At the rev-vdW-DF2 level, O–P bond scission of PO* to O* + P* over Rh(100) shows a dTS(O-P), breaking bond of 2.11 angstrom, an imaginary frequency of the transition state (magnitude, rigid slab) of 343 1/cm, a transition-state net Bader charge of the adsorbate of -0.48 e and a change in forward activation energy on including zero-point energy of -0.05 eV.